DFT results

- Bi$_{2}$SbAsSe$_{2}$Te$_{4}$ [Pm, no. 6]: DFT (LDA) (remark: doubtful: it includes the strain energy of another functional's geometry) ΔH$_{mix}$ relative to BiSbSeTe$_{2}$ (P2/m) and BiAsSeTe$_{2}$ (P2/m) -0.154 meV atom⁻¹